DFT results

Task: estimate the DFT-r2SCAN result for an O atom (bonded to 1 In and 3 Ga; 2.37 Å from the defect) at interstitial H (charge -1; as H on metal; nearest metals Ga at 1.7 Å, In at 1.8 Å, Ga at 2.3 Å, In at 2.8 Å and Ga at 3.6 Å) in amorphous In-Ga oxide (In:Ga = 1:5) (remark: such values missed their lab check; a learned potential made the glass; usually not the lowest form at this charge).
Answer: C_Q(¹⁷O) 2.83 MHz and asymmetry ηQ of the quadrupole coupling tensor 0.75

Task: estimate the rev-vdW-DF2 result for an ordered monolayer of the amine C18H39N (R-NH2 → RNH2*, R = octadecyl) on bare tetragonal W2N(001), of the β-Mo2N type (3.64 molecules per nm², 2 per cell) (remark: this kind of calculation missed its lab check; such changes were mostly too negative).
Answer: work function change upon coating -2.17 eV

Task: estimate the DFT-HSE06 result for Al on Ti's site next to F on O's site in rutile TiO2 in P42/mnm (charge -1, spin 1/2, about C1 symmetry, nucleus: Ti with 6 O at 1.88 to 2.06 Å, 2.89 Å from the atom with the most spin) (remark: not checked against measurements).
Answer: ⁴⁷Ti quadrupolar coupling constant 15.9 MHz and asymmetry of the EFG tensor 0.22

Q: What does r2SCAN molecular dynamics give for one impact of a neutral 25 eV Ar atom on amorphous SiO2 grafted with 4.1 Si-CH3 per nm² (incident along the normal, aimed at a point 0.1 Å from the middle of the widest gap between the top atoms, on a line that passes 1.83 Å from O 1.7 Å below the top and 1.53 Å from O 2.5 Å below the top, slab at 0 K) (remark: the total energy wasn't well conserved; one trajectory, not a mean; a learned potential made the glass)?
A: The final kinetic energy Ek of the atoms left behind after a 661 fs simulation is 4.33 eV, the final potential energy gain after 661 fs is 3.41 eV and the heat carried away to the surrounding material via damping during the entire 661 fs simulation is 17.37 eV.

Task: estimate the r2SCAN+rVV10 result for 2H-WSe2:Tc (P63/mmc, [Tc] = 6.7×10²⁰ cm⁻³, 4.17% of W sites) (bulk layered crystal, periodic array of neutral dopants, at the undoped r2SCAN+rVV10 lattice, a competing form, site symmetry -6m2) (remark: not checked against measurements).
Answer: energy relative to the preferred form with site symmetry mm2 0.09 eV, average bond length around Tc 2.513 Å, off-site displacement of the technetium atom 0.00 Å and total magnetization per dopant atom 0.70 μ_B

Task: estimate the HSE06 on r2SCAN+rVV10 geometries result for P42/nmc tetragonal ZrO2, Ca on 6.25% of cation sites, compensating O vacancies on 3.12% of O sites (clamped to the polar phase's (111) plane at 0% biaxial strain, in its own lowest orientation, one quasi-random Zr30Ca2O62 cell) (remark: not checked against measurements).
Answer: calculated bandgap energy (counting any defect levels) 5.56 eV

Task: estimate the DFT-PBEsol result for the band of the O-H stretch of weakly hydrogen-bonded OH bonded to two Zn (one mode per cell) at the reacting site after the step O-H* + SiH3(NiPr2) → O-SiH3* + HNiPr2 on a-InGaZnO4 terminated by OH at an areal density of 6.9 nm⁻² (1.2 nm² cell) (remark: such values missed their lab check in r2SCAN+rVV10; one small patch, and a learned potential made the glass; the product may have lower forms).
Answer: ω_harm 3485 cm⁻¹

Q: What does rev-vdW-DF2 give for SiH3SiHSiH3 adsorbed on Si-terminated MnP-structured RhSi(011) (b < a < c) precovered with 8.8 Cl nm⁻² (1.58 nm² cell) (remark: an adsorbed state may be short-lived)?
A: The shortest Si-Rh distance (adsorbate Si, surface Rh) is 2.40 Å, the shortest silicon-silicon bond from adsorbate to surface is 2.79 Å, the shortest H-Rh distance (adsorbate H, surface Rh) is 1.63 Å, the longest Si-H bond length in the adsorbate is 1.78 Å and the intra-adsorbate Si–Si bond length is 2.38 Å.

Task: estimate the r2SCAN molecular dynamics result for one impact of a neutral 25 eV Ar atom on Si(100)-(2×1), with one Cl on each dimer atom, after 3.4 exchanges per nm² of Cl for F (incident along the normal, aimed at a point 0.1 Å from the highest Si atom, on a line that passes 0.58 Å from F 1.5 Å above the top and 0.10 Å from Si at the top, slab at 0 K, depths below the host's highest atom, negative above it) (remark: one trajectory, not a mean).
Answer: distance from the projectile to the nearest atom at 1.2 fs 3.24 Å, distance from the projectile to the nearest atom at 7.1 fs 2.60 Å, distance from the projectile to the nearest atom at 13.1 fs 1.99 Å, distance from the projectile to the nearest atom at 19.7 fs 1.58 Å, distance from the projectile to the nearest atom at 21.3 fs 1.58 Å and distance from the projectile to the nearest atom at 30.3 fs 2.26 Å

Q: What does transition-state theory on r2SCAN+rVV10 give for a single W atom adsorbed on the Cu(100) surface at 1/4 ML C coverage (remark: not checked against measurements; the adatom is metastable, as it's lower once it enters or rearranges the surface; functionals disagree on its spin; the added element's arrangement is assumed)?
A: The per-path rate constant for hopping in the lowest-barrier direction at 25 °C is 2500 s⁻¹, the per-path rate constant for hopping in the lowest-barrier direction at 100 °C is 160000 s⁻¹, the per-path rate constant for hopping in the lowest-barrier direction at 250 °C is 1.9e+07 s⁻¹ and the per-path rate constant for hopping in the lowest-barrier direction at 400 °C is 2.6e+08 s⁻¹.

Task: estimate the PBEsol on r2SCAN geometries result for vacancy-assisted Sc migration in dititanium nitride in P42/mnm (on Ti's site, paired with a vacancy of Ti) (remark: the same calculation in r2SCAN missed its lab check).
Answer: diffusion activation energy at constant vacancy concentration 2.28 eV

Task: estimate the HSE06 ΔSCF on r2SCAN geometries result for a pair made of antisite P on the In sublattice and S incorporated on the P sublattice (P_In–S_P) in cubic indium phosphide in F-43m (charge +1, atom: P with 3 P at 2.25 Å, part of the defect) (remark: such values missed their lab check, which had only other elements; one k-point can split like atoms by about 0.3 eV).
Answer: P 2p core-electron binding energy shift (ΔCEBE) relative to the pristine lattice 1.89 eV

Task: estimate the r2SCAN+rVV10 result for a free-standing (-111) film of 6 cation layers cut from monoclinic (P21/c) ZrO2 (bare, doped with 1 Y for Zr and 1 interstitial H per 44 Å² cell, dopants in the second cation layer) (remark: this method missed its lab check).
Answer: ΔE_seg of Y from the middle of the slab (favorable if < 0) 0.018 eV per Y

Task: estimate the DFT-r2SCAN result for yttria in Ia-3 (bixbyite-type structure, in tension along [110], other stresses relaxed).
Answer: lowest zone-centre optical phonon frequency at 15% tensile strain, negative if imaginary 1.78 THz

Task: estimate the PBEsol (partly with r2SCAN force constants) + T-matrix and Boltzmann transport result for B on O's site in bixbyite In2O3 in Ia-3 (charge +5, B relaxed off the site, like an interstitial beside a vacancy, no free-carrier scattering, 1e20 defects/cm³) (remark: the same calculation in r2SCAN missed its lab check on dopants that give free carriers; the defect's scattering is probably a little low).
Answer: lattice contribution to thermal conductivity at room temperature including boundary scattering with Lb = 20 nm 2.69 W/(m K), lattice contribution to thermal conductivity at room temperature including boundary scattering with Lb = 100 nm 3.89 W/(m K) and lattice contribution to thermal conductivity at room temperature including boundary scattering with Lb = 1000 nm 6.15 W/(m K)

Task: estimate the DFT-HSE06 result for Al on Hf's site next to Al on Zr's site in HfZrO4 in Pc (polar orthorhombic phase, Hf and Zr in alternate (001) planes, charge -1, spin 1/2, about C1 symmetry, nucleus: O with 1 Al at 1.99 Å, 1 Zr at 2.40 Å and 1 Hf at 2.42 Å, with the most spin) (remark: this charge is never the stable one).
Answer: isotropic part of the ¹⁷O hyperfine tensor -50.0 MHz, ¹⁷O dipolar hyperfine coupling T (A∥ = a_iso + 2T) -125 MHz, ¹⁷O nuclear quadrupole coupling e²Qq/h -13.6 MHz, asymmetry of the EFG tensor 0.24, Voronoi spin population of the atom 0.835 electrons and net s-electron spin within the atom's projector augmented-wave sphere 0.012 electrons